Computed values

When zinc at an interstitial site (Zn_i) in Si (net spin 0 μB at charge +2 and 1 μB at charge +1) is calculated with r2SCAN (remark: this method missed its lab check), the (2+/+) thermodynamic transition level above the valence band edge is 0.01 eV and the (2+/+) thermodynamic transition level below the conduction band edge is 0.76 eV.
When an O atom (bonded to 2 In, 1 Ga and 1 Zn; 3.21 Å from the defect) at interstitial H (charge -1; as a hydroxyl; nearest metals Zn at 2.6 Å, In at 2.7 Å, In at 2.7 Å, Ga at 3.0 Å and Ga at 3.3 Å) in low-density a-InGaZnO4 model with ρ = 5.24 g·cm⁻³ is calculated with r2SCAN (remark: such values missed their lab check; a learned potential made the glass; metals trap two of the electrons, and in HSE06 such forms are almost never as stable as charge +1; includes a lasting rearrangement of the glass), the nuclear quadrupole coupling constant C_Q of ¹⁷O is 3.83 MHz and the η_Q is 0.19.
We ran r2SCAN+rVV10//rev-vdW-DF2 on solid Sn(C7H11N2)2 (C7H11N2 has SMILES CN(C)Cc1ccc[n-]1) (molecular crystal, space group P21/c, 4 formula units per primitive cell) (remark: the same calculation in rev-vdW-DF2 missed its lab check on differences between like compounds) and found that its static energy of sublimation ΔE_sub, phonons and molecular vibrations excluded is 134.7 kJ/mol and its estimated sublimation enthalpy ΔH_sub at 298 K (static ΔE_sub − 2RT) is 129.7 kJ/mol.
When Li4Ba3Bi4 in Immm (r2SCAN structure, axes a < b < c) is calculated with PBEsol (remark: without dispersion, so weakly bound layers or chains may lie too far apart), the Fermi velocity averaged over the Fermi surface is 4.43 ×10⁵ m/s.
We ran r2SCAN+rVV10 on tin-doped ZrO2 in the polar Pca2_1 phase, Sn on 25% of cation sites (stress-free, one quasi-random Zr24Sn8O64 cell, lowest unconstrained path found for polarization reversal in 32 formula units) (remark: not checked against measurements; its saddle is one of uniform reversal) and found that its switching barrier E_b is 14.6 meV per formula unit.
When the reaction Mo(CH2CHCH2)4(g) + (CH3)3CNH2(g) → Mo(s) + 14/3 CH3CHCH2(g) + CH3CN(g) is calculated with ωB97M(2) with measured sublimation enthalpies (remark: the same calculation in ωB97M-V missed its lab check), the ΔH(298 K) of reaction is 0.01 eV.
We ran HSE06-D3(BJ)//r2SCAN+rVV10 on the reaction AlH* + F* + SiH4(g) → AlH2* + SiH3F(g) at a top Al atom (originally bonded to 5 F) on alpha-AlF3 (01-12), 5-fold coordinated site (1.92 nm² cell) (remark: not checked against measurements; a state may be metastable) and found that its reaction energy of the ligand's uptake is 1.06 eV.
We ran DD-RSH-CAM on a carbon dopant on an antimony site (C_Sb) in rhombohedral Sb2Te3 (remark: this method missed its lab check) and found that its q_min (lowest stable charge state) is -1 e.
We ran r2SCAN+rVV10 on the reaction N-H* + SiPh(OMe)3 → N-SiPh(OMe)2* + MeOH (first ligand exchange) on β-Si3N4(0001) with 6.0 NH2 and 6.0 NH per nm² (1.50 nm² cell) and found that its TS distance between the H and O atoms that become bonded is 1.31 Å, its TS distance between the Si and N atoms that become bonded is 1.81 Å, its R(N-H) in the transition-state geometry, bond broken is 1.19 Å, its R(Si-O) in the transition-state geometry, bond broken is 2.22 Å and its minimum possible magnitude of the imaginary frequency at the saddle point is 777 cm^-1.
We ran r2SCAN with HSE06 band edges on Sc on Ti's site in anatase TiO2 in I41/amd (remark: a further charge may be stable; this method missed its lab check) and found that its maximum stable charge state, q_max is 3 e and its q_min (lowest stable charge state) is -1 e.
When the reaction O-H* + MoOCl4 → O-MoOCl3* + HCl at a full inhibitor layer of ethanol (bound by EtOH + OH* → C2H5O* + H2O; 5.4 per nm²) on amorphous Al2O3 with 7.2 OH per nm² (1.11 nm² cell, gas at 10 Pa) is calculated with transition-state theory on HSE06-D3(BJ)//r2SCAN+rVV10 (remark: not checked against measurements; an unconfirmed saddle; one patch of a glass that a learned potential made; the slab has a lower form; with estimated vibrations), the log10 of the rate constant from the adsorbed state in s⁻¹ at 400 °C is 10.1.
We ran HISS on a boron dopant on a gallium site (B_Ga) in GaN (net spin 1 μB at charge +1 and 0 μB at charge 0) (remark: from an extrapolated curve; such values missed their lab check) and found that its structural relaxation energy of the q = +1 state from the atomic positions of the q = 0 state is 1.90 eV and its Huang–Rhys factor S for relaxation in charge state +1 from the geometry of charge state 0 is 46.